First-principles data

α-magnesium arsenide by HSE => computed least direct gap 2.05 eV, computed band gap with spin-orbit coupling 1.96 eV; vs experiment: band gap 2.6 eV (cubic)
monoclinic RbAgHgSe₂ (space group No. 12) by r2SCAN+rVV10 => electrons per atom (filled shells, Se 4p) 5.0, band centre from the valence band top (filled shells, Se 4p) -2.50 eV